Simulation summary

We ran r2SCAN on BrCl2Rb (R-3m) (ε_biax = +1% in the (0001) plane) and found that its electron band mass is 1.14 mₑ.
We ran PBEsol on AlMn4 (I4/m) and found that its average volume per atom is 11 Å3/atom.
We ran MN12-SX on antifluorite GeMg2 (Fm-3m) (under uniaxial strain of -1% in the [001] direction) and found that its calculated E_gap is 0.7 eV. When unstrained GeMg2 (antifluorite, Fm-3m) is measured, the band gap is 0.54 eV (298 K, indirect).
We ran MACE-MPA-0 (machine-learned potential) on N2OTaY (Fmmm) and found that its average volume per atom is 13 Å3/atom.
When Mo2CrPtN (P4/mmm) is calculated with WC, the net spin moment is 0.1 μB per atom.
We ran r2SCAN on BMg2Pt4 (Cmmm) (ε_biax = -3% in the (001) plane) and found that its average volume per atom is 14 Å3/atom.
When Al7Cu6Pd (P2/m) is calculated with vdW-DF (remark: doubtful: it includes the strain energy of another functional's geometry), the formation energy is -0.2 eV atom⁻¹.
When Ba3CaO9Pb2 (P-3m1) is calculated with PBEsol, the formation energy is -1.9 eV atom⁻¹.